DFT results

Formula & Symmetry & Case & Method & Remark & Result \\
\hline
Fr3As & P63/mmc & (0001) surface, 5.7 Å film & HISS & - & E$_{vac}$ − E$_{VBM}$ 1.9 eV \\
tetragonal Ca$_2$Sn$_2$AsP & P4mm, tetragonal & - & WC & doubtful: it includes the strain energy of another functional's geometry & formation enthalpy -0.8 eV per atom \\
monoclinic Ca$_3$Pd$_7$Ag$_2$ & C2/m, monoclinic & neutral $\mathrm{V_{Pd}}$ (7-fold site), supercell size: 36 atoms & PBEsol & doubtful: it relaxed to a cell whose proportions differ from the given one's by over 8% & density of electronic states g(E) within roughly 0.4 eV on either side of the Fermi level 0.469 states/eV per atom \\
trigonal ZrV$_3$Mo$_2$N$_6$ & P3m1, trigonal & neutral $\mathrm{Vac_{Zr}}$, supercell size: 48 atoms & r2SCAN & - & average outward movement of the atoms coordinating the defect site 0.000 Å; maximum host-atom displacement 0.179 Å \\
(100)-oriented tetragonal V$_5$GaAl$_2$ surface & I4/mmm, tetragonal & 3.7-Å-thick slab & HSE06 & - & calculated bandgap 0.0 eV \\
V$_2$CdBr$_6$ & - & $\mathrm{Hf_{V}}$ in a sheet, 1 out of 10 & r2SCAN & doubtful & cell parameter a 3.869 Å; b-axis length 20.27 Å; out-of-plane distance between the outermost atoms 3.240 Å; mean dopant-site bond length (CN = 6) 2.723 Å; relative change in area per atom -0.095 % \\
NbWMo3 & I4mm & (100) surface, 11.1 Å film & vdW-DF2 & - & electron work function 4.4 eV \\
Ti3InN2 & P63/mmc & neutral In vacancy, 48-atom cell, from the pure elements & PET-OMat-S (machine-learned potential) & - & E$_f$ 1.6 eV \\
Nb5Ru6Pd & Immm & - & PBEsol & - & softest optical mode frequency at q = 0 (negative if unstable) 86.53 cm⁻¹ \\
monoclinic Ta$_3$MoN$_4$ & P2/m, monoclinic & $\mathrm{B_{N}}$ (next to 1 Mo and 5 Ta), 1 out of 16 & PET-MAD-S 1.6 (machine-learned potential) & - & substitutional energy 1.4 eV \\
TiRh3 & Pm-3m & (111) surface, 13.2 Å film & PBEsol & - & electron work function 4.8 eV \\
orthorhombic AuAg$_{14}$Zn & Amm2, orthorhombic & neutral $\mathrm{V_{Ag}}$ (site 3 of 7), supercell size: 32 atoms & HSE06 & - & density of electronic states g(E) within roughly 0.4 eV on either side of the Fermi level 0.206 states/eV per atom \\